Task: estimate the PBE+U result for NaFe4V3O12 (P-1).
Answer: net magnetization 0.00 Bohr magnetons per atom

Task: estimate the PBE+D3(BJ) result for VSe2 (No. 164) (remark: not the ground state).
Answer: net magnetization 0.15 Bohr magnetons per atom

Task: estimate the LDA (VWN) result for Fe3Co (No. 123).
Answer: net magnetization 2.28 Bohr magnetons per atom
Experiment gives Fe3Co (phase not stated) a saturation moment per atom of 2.5 μB (approximate peak value of Fe-Co alloys near this composition).

Task: estimate the HSE06 hybrid DFT result for TiCrO4 (Pmn21) (+1.5% shear strain between [010] and [001]).
Answer: net magnetization 0.33 Bohr magnetons per atom

Task: estimate the DFT-LDA result for CrNbO4 (No. 65) (constrained to the TiNbO4 lattice).
Answer: net magnetization 0.49 Bohr magnetons per atom

Task: estimate the DFT (PBE) result for RbYCr2O6 (No. 123) (under uniaxial strain of -3.6% in the [100] direction).
Answer: net magnetization 0.40 Bohr magnetons per atom

Task: estimate the PBE+U result for alpha-Mn2O3 (No. 206).
Answer: net magnetization 1.60 Bohr magnetons per atom

Task: estimate the AM05 result for CuZnO2 (No. 26).
Answer: net magnetization 0.23 Bohr magnetons per atom

Q: What does DFT (PBE) give for PdNi9Al2 (P4/mmm) (-2% biaxial strain in the (001) plane) (remark: doubtful)?
A: The net magnetization is 0.23 Bohr magnetons per atom.

Task: estimate the PBE+D3(BJ) result for VZrS2Se2 (No. 156).
Answer: net magnetization 0.17 Bohr magnetons per atom

Task: estimate the DFT (PBE) result for α-BiFeO3 (under biaxial strain of +3% in the (0001) plane).
Answer: net magnetization 0.00 Bohr magnetons per atom
As measured, BiFeO3 (perovskite) has a saturation moment per atom of 0.01 μB (in a saturating field, 5 K, weak ferromagnetism of canted antiferromagnet, epitaxial film, SQUID magnetometry).

Task: estimate the DFT (PBE) result for CsMnI3 (No. 194) (under biaxial strain of +1% in the (0001) plane).
Answer: net magnetization 0.00 Bohr magnetons per atom

Task: estimate the DFT (PBE) result for La2ScVO6 (No. 123).
Answer: net magnetization 0.20 Bohr magnetons per atom

Q: What does SCAN give for CoAl (No. 198)?
A: The net magnetization is 0.23 Bohr magnetons per atom.

Q: What does DFT (PBE) give for RuCo6 (No. 63)?
A: The net magnetization is 1.29 Bohr magnetons per atom.

Task: estimate the DFT-LDA result for RuNiCu2 (No. 8) (under biaxial strain of +2% in the (100) plane).
Answer: net magnetization 0.03 Bohr magnetons per atom